Q: What does r²SCAN give for Ti2VNi12Al in P-6m2?
A: The volume-normalized absorption cross section of a small nanosphere in water (400–700 nm) is 8.8 μm²/μm³ and the volume-normalized absorption cross section of a small nanosphere in water (700–1350 nm) is 2.1 μm²/μm³.

Task: estimate the r²SCAN result for Zr2Ti4Au3N3 in C2/c.
Answer: V_zz(Zr) 3.84 ×10²¹ V/m², EFG asymmetry parameter η at the Zr site 0.32, Zr quadrupolar coupling magnitude 16.3 MHz and highest NQR transition frequency for Zr 4.80 MHz

Task: estimate the r²SCAN result for Ca4Mg3In in R-3m.
Answer: partial DOS of Ca 3d states at E_F per eV and Ca atom 0.70, partial DOS of In 5s states at E_F per eV and In atom 0.013 and partial DOS of In 5p states at E_F per eV and In atom 0.57

Task: estimate the r²SCAN result for Y12Fe5C15 in P-62m.
Answer: DOS at E_F 0.27 per eV per atom